First-principles data

G0W0's levels and their symmetry (from r2SCAN, with HSE06's spin-orbit coupling) predicts that Bi3HfPbPt4Y3 (No. 215) (start: r²SCAN) has a G0W0 class margin of 0.71 eV and a signed inversion gap at the G0W0 level (negative when bands are inverted) of -0.71 eV.
G₀W₀@HSE06 with spin-orbit coupling predicts that half-Heusler BiPtY (start: HSE06) has a G0W0 class margin of 0.95 eV, a signed inversion gap at the G0W0 level (negative when bands are inverted) of -0.95 eV and a persistent inversion energy in the single-shot GW approximation of 0.00 eV.